Simulation summary

C7H7LiO4 (P21/c), H vacancy, site 4e at 0.29 0.58 0.42, in equilibrium with the phases into which the crystal would decompose; r2SCAN+rVV10 with HSE06 band edges; defect formation energy of the +1 charge state for E_F at the valence band edge: 2.61 eV; defect formation energy of the 0 charge state for E_F at the valence band edge: 2.29 eV; defect formation energy of the -1 charge state for E_F at the valence band edge: 4.03 eV
rhombohedral Cs2HgHfCl6 (#166); r2SCAN+rVV10; calculated minimum direct energy gap: 3.48 eV; calculated electronic band gap E_g with SOC included: 3.39 eV
cubic GaMo4Te4Se4 (#216), Ga_Te–Te_Ga double antisite, charge: 0; r2SCAN meta-GGA (remark: ends as another defect, in which an exchanged atom lies far from the site that it was given); ΔE for site exchange of a nearby atom pair: 3.14 eV
monoclinic NaCaSiO3(OH) (#4), La replacing Ca; r2SCAN with HSE06 band edges (remark: further charges may be stable); unpaired-electron count n_unp at a net charge of +1: 0.00; unpaired-electron count n_unp at a net charge of 0: 1